Ca4Mg4SeSTe6 [No. 6] by DFT-LDA (remark: doubtful: it includes the strain energy of another functional's geometry) -> energy of mixing from Mg8SeSTe6 and Ca8SeSTe6 in the Pm structure 37.11 meV/atom
intermetallic Ca2PdRh [No. 225], in the Ca2PdAu lattice by DFT (PBEsol) -> phonon-limited resistivity at 300 K 6 μΩ cm
zirconium tin oxide (ZrSnO4) [No. 15] by DFT (PBEsol) -> energy relative to the I-4m2 structure -23.78 meV/atom
GaAlNP [No. 17] by r2SCAN meta-GGA -> volume 15 Å³/atom
BaCd2Sb [P4mm] by r²SCAN+D3(BJ) -> theoretical band gap 0.0 eV
CaAlLaGa [F-43m] by r2SCAN meta-GGA -> density of states within about 0.2 eV of the Fermi level 0.657 states/eV per atom, mean Fermi velocity 5.043 10⁵ m/s, Drude plasma energy (mean over directions) 4.497 eV, resistivity times mean free path, ρλ (mean over directions) 15.38 10⁻¹⁶ Ω m²
Sb4S5 [No. 4], pressure: 1 GPa by MACE-MPA-0+D3(BJ) (machine-learned potential) (remark: doubtful: it relaxed to a cell whose proportions differ from the given one's by over 8%) -> volume 25 Å³/atom
intermetallic V2MoCr [No. 225], -0.75% strain applied along the [110] axis by HISS -> theoretical band gap 0.0 eV